SrRu₂IrGa₄ (No. 166), neutral native strontium interstitial, cell size N_atoms = 32; MS-PBEl; DOS near EF (about ±0.4 eV): 0.511 states/eV per atom
Mg2Rh (I4/mmm), (110) surface, 6.7 Å film; r²SCAN+rVV10; DOS near EF (about ±0.2 eV): 0.440 states/eV per atom
LaZnSi (No. 194); BLYP (remark: doubtful: it includes the strain energy of another functional's geometry); ΔEf: -0.54 eV per atom
BaInBi4 (F-43m), Mg substituting for In, 1 in 4; HSE06 (remark: doubtful); DOS near EF (about ±0.4 eV): 0.526 states/eV per atom